complex of SiCl(CH3)3 with Al(CH3)2Cl formed when SiCl2(CH3)2 and Al(CH3)3 exchange ligands in the gas phase, multiplicity = 1 by r2SCAN-D4//ωB97X-D3(BJ) (remark: not checked against measurements) => enthalpy at 298 K relative to the separated reactants -121.9 kJ/mol
complex of ReCl4I with SiH2ClI formed when ReCl5 and SiH2I2 exchange ligands in the gas phase, 2S+1 = 3 by PW6B95-D3(BJ)//ωB97X-D3(BJ) (remark: not checked against measurements; strong spin-orbit coupling is left out) => enthalpy at 298 K relative to the separated reactants -50.1 kJ/mol
reactant complex of the gas-phase abstraction Ni(dmap)2 + CH3 → Ni(CH3N(CH3)CH2C(CH3)O)(dmap) + CH4, doublet; dmap: 1-dimethylamino-2-propoxide by PW6B95-D3(BJ)//ωB97X-D3(BJ) (remark: not checked against measurements) => enthalpy at 298 K relative to the separated reactants -49.9 kJ/mol
reactant complex (RC) for the ligand-exchange reaction RhH2Cl + AlH3 → RhH3 + AlH2Cl in the gas phase, multiplicity = 1 by ωB97M-V//ωB97X-D3(BJ) (remark: not checked against measurements) => enthalpy at 298 K relative to the separated reactants -210.8 kJ/mol
the reactant complex of the gas-phase ligand exchange ReCl5 + AlI3 → ReCl4I + AlClI2, triplet by PBE0-D3(BJ)//ωB97X-D3(BJ) (remark: not checked against measurements; strong spin-orbit coupling is left out) => enthalpy at 298 K relative to the separated reactants -63.1 kJ/mol
product complex of the gas-phase protolysis Rh(EtCp)(chd) + HBr → Rh(chd)Br + EtCpH, singlet; EtCpH: 1-ethylcyclopentadiene, chd: 1,3-cyclohexadiene by r2SCAN-D4//ωB97X-D3(BJ) (remark: not checked against measurements) => enthalpy at 298 K relative to the separated reactants -50.1 kJ/mol
the reactant complex of the gas-phase protolysis HfI4 + H2O2 → Hf(OOH)I3 + HI, singlet by PW6B95-D3(BJ)//ωB97X-D3(BJ) (remark: not checked against measurements) => enthalpy at 298 K relative to the separated reactants -54.7 kJ/mol
the product complex of the gas-phase ligand exchange Ti(N(CH3)2)3Cp + AlCl3 → Ti(N(CH3)2)3Cl + AlCpCl2, singlet by ωB97M-V//ωB97X-D3(BJ) (remark: not checked against measurements) => enthalpy at 298 K relative to the separated reactants -51.9 kJ/mol